First-principles data

Task: estimate the SevenNet-0+D3(BJ) (machine-learned potential) result for a free-standing 2D crystal of BaF4Sn (P4/nmm) (1 layer).
Answer: E_form -3.11 eV per atom